{"compound": "cubic BePb3S4", "space_group": "P-43m", "method": "SCAN", "R at 589 nm [%]": 30.57, "n at 589 nm": 2.963, "imaginary part of the refractive index at 589 nm": 1.168, "n at 193 nm": 1.144, "imaginary part of the refractive index at 193 nm": 1.771}
{"compound": "AlSn4", "system": "(001) film, about 13 Å thick, with Pb for the outermost Sn", "method": "HSE06 hybrid DFT", "density of electronic states g(E) within roughly 0.2 eV on either side of the Fermi level [states/eV per atom]": 0.381}
{"compound": "monoclinic FeIr6Ga5", "space_group": "C2/m", "system": "Pd(Ir) center (next to 1 Fe and 7 Ga), 1 in 12", "method": "optB88-vdW", "density of electronic states g(E) within roughly 0.4 eV on either side of the Fermi level [states/eV per atom]": 0.493, "spin polarization near E_F [%]": -33.77, "total magnetic moment per cell [μB]": 7.744, "maximum local spin moment [μB]": 3.125}
{"compound": "trigonal In4Au3SnBi", "space_group": "P3m1", "system": "Ga(In) center (site 4 of 4), 1 in 16", "method": "rev-vdW-DF2", "remark": "doubtful: it includes the strain energy of another functional's geometry", "substitutional energy [eV]": 0.13}
{"compound": "hexagonal Zr6GeBi2", "space_group": "P-62m", "method": "PET-OMat-S (machine-learned potential)", "average volume per atom [Å³ per atom]": 22.9}
{"compound": "rhombohedral cesium tribromide (CsBr3)", "space_group": "R-3m", "system": "(11-20) face, 6.4 Å film", "method": "HSE06 hybrid DFT", "mean nearest-neighbor separation [Å]": 2.830, "slab thickness between the outermost nuclei [Å]": 3.835, "min. internuclear distance [Å]": 2.548}
{"compound": "tetragonal Cs2CaCl2I2", "space_group": "I4/mmm", "method": "PET-OMat-S (machine-learned potential)", "incompressibility [GPa]": 13}
{"compound": "monoclinic GaAl2P2Sb(010) surface", "space_group": "Cm", "system": "6.0 Å film", "method": "DFT (PBEsol)", "EA [eV]": 5.10}